First-principles data

crystal, space group, functional, remark, max. atomic moment [μ_B], magnetic polarization J [T], abs(P(E_F)) [%], ferromagnetic stabilization energy relative to the lowest competing magnetic order [meV per magnetic atom]
rhombohedral nickel titanium oxide (Ni7Ti9O24), "R3, #146", r²SCAN, the magnetic order is undecided, 1.57, 0.34, 100, 4